Computed values

Task: estimate the LAK on r²SCAN geometries result for an O atom (bonded to 1 In, 2 Ga and 1 Zn; 3.73 Å from the defect) at interstitial H (charge -1; as H on metal; nearest metals In at 1.8 Å, In at 2.8 Å, Zn at 3.1 Å, Ga at 3.1 Å and Zn at 3.3 Å) in amorphous InGaZnO4 (cooled at 270 K/ps) (remark: such values missed their lab check; a learned potential made the glass; usually not the lowest form at this charge).
Answer: C_Q(¹⁷O) 3.22 MHz

Q: What does LAK on r²SCAN geometries give for an O atom (bonded to 1 Ga and 2 Zn; 3.28 Å from the defect) at an O vacancy (charge 0; the missing O was bonded to 3 In and 1 Zn; nearest metals In at 1.5 Å, Zn at 1.8 Å, In at 2.3 Å, In at 2.9 Å and Zn at 3.3 Å) in amorphous In-Ga-Zn-O (In:Ga:Zn = 5:1:6) (remark: such values missed their lab check; a learned potential made the glass; the sign means little, as η is near 1)?
A: The C_Q(¹⁷O) is -4.01 MHz.

Task: estimate the r²SCAN result for an O atom (bonded to 2 Ga and 1 Zn at 1.84 to 2.06 Å) in amorphous Ga-Zn oxide (Ga:Zn = 1:1) (defect-free, quenched sample 1) (remark: such values missed their lab check; a learned potential made the glass).
Answer: C_Q(¹⁷O) 5.67 MHz and quadrupolar asymmetry parameter η$_{Q}$ 0.30

Task: estimate the LAK on r²SCAN geometries result for an O atom (bonded to 2 Ga and 1 Zn; to 1 In, 1 Ga and 1 Zn without the defect; 2.27 Å from the defect) at an O vacancy holding two H (charge +2; as one H on metal and a hydroxyl; the missing O was bonded to 1 In, 1 Ga and 2 Zn; nearest metals In at 1.8 Å, Zn at 2.0 Å, Zn at 2.2 Å, Ga at 2.4 Å and Zn at 3.6 Å) in amorphous In-Ga-Zn-O (In:Ga:Zn = 2:1:1) (remark: such values missed their lab check; a learned potential made the glass).
Answer: C_Q(¹⁷O) 3.66 MHz

Q: What does LAK on r²SCAN geometries give for an O atom (bonded to 4 In; 3.09 Å from the defect) at interstitial H (charge +1; as a hydroxyl; nearest metals Zn at 2.2 Å, Ga at 2.5 Å, In at 2.7 Å, In at 2.7 Å and In at 2.7 Å) in amorphous In-Ga-Zn-O (In:Ga:Zn = 5:1:3) (remark: such values missed their lab check; a learned potential made the glass; the structure isn't a minimum in HSE06; the sign means little, as η is near 1)?
A: The C_Q(¹⁷O) is 2.19 MHz.

Q: What does HSE06 on r²SCAN geometries give for an O atom (bonded to 1 In, 1 Ga and 2 Zn; 2.78 Å from the defect) at an O vacancy (charge 0; the missing O was bonded to 1 In, 1 Ga and 1 Zn; nearest metals In at 1.1 Å, Zn at 1.8 Å, Ga at 2.9 Å, Zn at 3.1 Å and Zn at 3.3 Å) in amorphous In-Ga-Zn-O (In:Ga:Zn = 1:1:4) (remark: such values missed their lab check; a learned potential made the glass)?
A: The C_Q(¹⁷O) is -2.24 MHz.

Q: What does HSE06 on r²SCAN geometries give for an O atom (bonded to 3 In; 3.06 Å from the defect) at an O vacancy (charge 0; the missing O was bonded to 4 In; nearest metals In at 1.9 Å, In at 2.0 Å, In at 2.6 Å, In at 2.6 Å and In at 3.6 Å) in amorphous In-Ga-Zn-O (In:Ga:Zn = 3:1:1) (remark: such values missed their lab check; a learned potential made the glass)?
A: The C_Q(¹⁷O) is 5.47 MHz.

Q: What does HSE06 on r²SCAN geometries give for an O atom (bonded to 2 In and 1 Zn; 3.07 Å from the defect) at an O vacancy (charge +2; the missing O was bonded to 4 In; nearest metals In at 1.8 Å, In at 2.3 Å, In at 2.7 Å, In at 2.7 Å and In at 3.4 Å) in In-Zn-O in the amorphous phase (In:Zn at. ratio 1:1) (remark: such values missed their lab check; a learned potential made the glass; the structure isn't a minimum in HSE06; includes a lasting rearrangement of the glass)?
A: The C_Q(¹⁷O) is 6.14 MHz.

Q: What does LAK on r²SCAN geometries give for an O atom (bonded to 1 Ga and 3 Zn; 3.07 Å from the defect) at an O vacancy (charge +2; the missing O was bonded to 4 Zn; nearest metals Zn at 2.2 Å, Zn at 2.3 Å, Zn at 2.5 Å, Zn at 2.6 Å and Zn at 2.7 Å) in amorphous In-Ga-Zn-O (In:Ga:Zn = 1:3:6) (remark: such values missed their lab check; a learned potential made the glass)?
A: The C_Q(¹⁷O) is 3.20 MHz.

Q: What does r²SCAN give for an O atom (bonded to 2 In and 1 Ga at 1.84 to 2.23 Å) in amorphous In-Ga-Zn oxide (In:Ga:Zn = 4:2:3) (defect-free, quenched sample 2) (remark: such values missed their lab check; a learned potential made the glass; the sign means little, as η is near 1)?
A: The C_Q(¹⁷O) is 4.59 MHz and the quadrupolar asymmetry parameter η$_{Q}$ is 0.96.

Q: What does r²SCAN give for an O atom (bonded to 1 In and 2 Ga; 3.76 Å from the defect) at an O vacancy (charge +2; the missing O was bonded to 3 In and 1 Ga; nearest metals In at 2.2 Å, Ga at 2.3 Å, In at 2.5 Å, In at 2.6 Å and Ga at 3.8 Å) in In-Ga-O in the amorphous phase (In:Ga at. ratio 1:1) (remark: such values missed their lab check; a learned potential made the glass)?
A: The C_Q(¹⁷O) is 4.71 MHz and the quadrupolar asymmetry parameter η$_{Q}$ is 0.54.

Task: estimate the LAK on r²SCAN geometries result for an O atom (bonded to 4 In and 1 Zn; 3.86 Å from the defect) at an O vacancy (charge 0; the missing O was bonded to 2 Ga and 1 Zn; nearest metals Ga at 1.4 Å, Ga at 1.7 Å, Zn at 2.0 Å, Zn at 3.0 Å and In at 3.2 Å) in amorphous In-Ga-Zn-O (In:Ga:Zn = 2:1:2) (remark: such values missed their lab check; a learned potential made the glass).
Answer: C_Q(¹⁷O) 1.47 MHz

Q: What does LAK on r²SCAN geometries give for an O atom (bonded to 4 In; 3.54 Å from the defect) at an O vacancy (charge 0; the missing O was bonded to 4 In; nearest metals In at 1.9 Å, In at 2.1 Å, In at 2.3 Å, In at 3.0 Å and Ga at 3.2 Å) in In-Ga-O in the amorphous phase (In:Ga at. ratio 3:1) (remark: such values missed their lab check; a learned potential made the glass; it may ionize in a larger cell)?
A: The C_Q(¹⁷O) is 1.74 MHz.

Task: estimate the HSE06 on r²SCAN geometries result for an O atom (of a hydroxyl; neighbours In at 2.16 Å (which has 6 O), Zn at 2.21 Å (5 O), In at 2.40 Å (5 O); H at 1.002 Å; 1.0 Å from the defect) at interstitial H (charge -1; as a hydroxyl; nearest metals In at 2.6 Å, In at 2.6 Å, Zn at 2.7 Å, In at 2.8 Å and In at 2.8 Å) in amorphous In-Ga-Zn-O (In:Ga:Zn = 4:1:1) (remark: such values missed their lab check; a learned potential made the glass; metals trap two of the electrons, and in HSE06 such forms are almost never as stable as charge +1).
Answer: C_Q(¹⁷O) -2.78 MHz and quadrupolar asymmetry parameter η$_{Q}$ 0.61

Q: What does r²SCAN give for an O atom (bonded to 5 In; to 4 In without the defect; 3.98 Å from the defect) at interstitial H (charge +1; as a hydroxyl; nearest metals In at 2.6 Å, In at 2.6 Å, In at 2.9 Å, In at 3.0 Å and In at 3.2 Å) in amorphous In2O3 (remark: such values missed their lab check; a learned potential made the glass)?
A: The C_Q(¹⁷O) is -1.95 MHz and the quadrupolar asymmetry parameter η$_{Q}$ is 0.81.

Q: What does r²SCAN give for an O atom (bonded to 1 In and 2 Ga; 3.41 Å from the defect) at interstitial H (charge -1; as a hydroxyl; nearest metals Ga at 2.6 Å, Ga at 2.6 Å, In at 2.8 Å, Ga at 3.1 Å and Ga at 3.1 Å) in In-Ga-O in the amorphous phase (In:Ga at. ratio 1:5) (remark: such values missed their lab check; a learned potential made the glass; metals trap two of the electrons, and in HSE06 such forms are almost never as stable as charge +1)?
A: The C_Q(¹⁷O) is 4.92 MHz and the quadrupolar asymmetry parameter η$_{Q}$ is 0.77.

Q: What does LAK on r²SCAN geometries give for an O atom (bonded to 4 In; 3.06 Å from the defect) at interstitial H (charge +1; as a hydroxyl; nearest metals In at 2.5 Å, In at 2.6 Å, In at 2.6 Å, In at 2.9 Å and In at 3.1 Å) in amorphous In-Ga-Zn-O (In:Ga:Zn = 10:1:1) (remark: such values missed their lab check; a learned potential made the glass)?
A: The C_Q(¹⁷O) is 1.22 MHz.

Task: estimate the LAK on r²SCAN geometries result for an O atom (bonded to 3 Ga at 1.84 to 1.94 Å) (the 3rd highest in coupling of 3 such) in Ga-Zn-O in the amorphous phase (Ga:Zn at. ratio 5:1) (melt-quench model no. 1, without defects) (remark: such values missed their lab check; a learned potential made the glass).
Answer: C_Q(¹⁷O) 5.38 MHz

Task: estimate the r²SCAN result for an O atom (bonded to 4 In; to 3 In without the defect; 2.52 Å from the defect) at interstitial H (charge -1; as H on metal; nearest metals In at 1.9 Å, In at 1.9 Å, In at 2.1 Å, In at 3.0 Å and In at 3.2 Å) in amorphous In-Zn oxide (In:Zn = 5:1) (remark: such values missed their lab check; a learned potential made the glass; usually not the lowest form at this charge).
Answer: C_Q(¹⁷O) 2.79 MHz and quadrupolar asymmetry parameter η$_{Q}$ 0.52

Q: What does LAK on r²SCAN geometries give for an O atom (bonded to 1 In and 2 Ga at 1.82 to 2.24 Å) in amorphous In-Ga-Zn-O (In:Ga:Zn = 1:2:1) (melt-quench model no. 4, without defects) (remark: such values missed their lab check; a learned potential made the glass)?
A: The C_Q(¹⁷O) is 5.29 MHz.

Task: estimate the r²SCAN result for an O atom (bonded to 2 In and 2 Zn at 1.93 to 2.45 Å) in amorphous In-Ga-Zn oxide (In:Ga:Zn = 1:1:2) (defect-free, quenched sample 6) (remark: such values missed their lab check; a learned potential made the glass).
Answer: C_Q(¹⁷O) -3.45 MHz and quadrupolar asymmetry parameter η$_{Q}$ 0.81

Q: What does r²SCAN give for an O atom (bonded to 2 In and 1 Ga at 1.85 to 2.22 Å) in amorphous In-Ga-Zn oxide (In:Ga:Zn = 1:3:2) (defect-free, quenched sample 1) (remark: such values missed their lab check; a learned potential made the glass)?
A: The C_Q(¹⁷O) is 5.20 MHz and the quadrupolar asymmetry parameter η$_{Q}$ is 0.29.

Q: What does r²SCAN give for an O atom (bonded to 2 In and 1 Ga at 1.90 to 2.17 Å) in In-Ga-O in the amorphous phase (In:Ga at. ratio 2:1) (melt-quench model no. 2, without defects) (remark: such values missed their lab check; a learned potential made the glass)?
A: The C_Q(¹⁷O) is 2.22 MHz and the quadrupolar asymmetry parameter η$_{Q}$ is 0.69.

Q: What does HSE06 on r²SCAN geometries give for an O atom (neighbours Ga at 1.85 Å (which has 4 O), Zn at 1.98 Å (4 O), Zn at 2.00 Å (4 O), Zn at 2.31 Å (4 O); 3.37 Å from the defect) at an O vacancy holding one H (charge +1; as H on metal; the missing O was bonded to 2 Ga and 1 Zn; nearest metals Ga at 1.8 Å, Zn at 1.9 Å, Zn at 2.5 Å, Ga at 3.2 Å and Zn at 3.6 Å) in amorphous Ga-Zn oxide (Ga:Zn = 1:2) (remark: such values missed their lab check; a learned potential made the glass; includes a lasting rearrangement of the glass)?
A: The C_Q(¹⁷O) is 2.88 MHz and the quadrupolar asymmetry parameter η$_{Q}$ is 0.18.

Task: estimate the r²SCAN result for an O atom (bonded to 2 Ga and 1 Zn; 3.40 Å from the defect) at interstitial H (charge -1; as H on metal; nearest metals Zn at 1.8 Å, In at 1.9 Å, In at 2.8 Å, Zn at 3.1 Å and Ga at 3.3 Å) in amorphous In-Ga-Zn-O (In:Ga:Zn = 3:1:2) (remark: such values missed their lab check; a learned potential made the glass; usually not the lowest form at this charge).
Answer: C_Q(¹⁷O) 5.27 MHz and quadrupolar asymmetry parameter η$_{Q}$ 0.16

Q: What does LAK on r²SCAN geometries give for an O atom (bonded to 2 In and 2 Zn at 1.92 to 2.16 Å) in In-Zn-O in the amorphous phase (In:Zn at. ratio 1:2) (melt-quench model no. 1, without defects) (remark: such values missed their lab check; a learned potential made the glass)?
A: The C_Q(¹⁷O) is 1.89 MHz.

Q: What does LAK on r²SCAN geometries give for an O atom (bonded to 3 Ga; 2.64 Å from the defect) at an O vacancy holding one H (charge +1; as H on metal; the missing O was bonded to 3 Ga; nearest metals Ga at 1.8 Å, Ga at 2.0 Å, Ga at 2.9 Å, Ga at 3.0 Å and Ga at 3.4 Å) in am-Ga$_{2}$O$_{3}$ (remark: such values missed their lab check; a learned potential made the glass)?
A: The C_Q(¹⁷O) is 4.68 MHz.

Q: What does r²SCAN give for an O atom (bonded to 1 In and 2 Ga at 1.83 to 2.12 Å) in amorphous In-Ga-Zn-O (In:Ga:Zn = 2:2:1) (melt-quench model no. 7, without defects) (remark: such values missed their lab check; a learned potential made the glass)?
A: The C_Q(¹⁷O) is 4.55 MHz and the quadrupolar asymmetry parameter η$_{Q}$ is 0.30.

Q: What does LAK on r²SCAN geometries give for an O atom (bonded to 1 In and 3 Zn; 2.73 Å from the defect) at interstitial H (charge -1; as a hydroxyl; nearest metals Zn at 2.4 Å, Zn at 2.5 Å, Zn at 2.5 Å, Zn at 2.6 Å and Zn at 2.7 Å) in In-Zn-O in the amorphous phase (In:Zn at. ratio 1:5) (remark: such values missed their lab check; a learned potential made the glass; metals trap two of the electrons, and in HSE06 such forms are almost never as stable as charge +1; includes a lasting rearrangement of the glass)?
A: The C_Q(¹⁷O) is -1.29 MHz.